Computed values

At the r2SCAN meta-GGA level, the (10-14) surface plane of LaRbO2 (No. 166) shows a VBM depth below vacuum of 3.50 eV.
According to r²SCAN+rVV10, the (001) surface of Ba3ScBi3 (Cmce) has a VBM depth below vacuum of 3.36 eV.
At the r²SCAN+rVV10 level, the (11-20) surface plane of Ga2Se2S (No. 160) shows a VBM depth below vacuum of 6.12 eV.
According to r²SCAN+rVV10, the (0 0 1) surface plane of SiOS (No. 5) has a VBM depth below vacuum of 6.58 eV.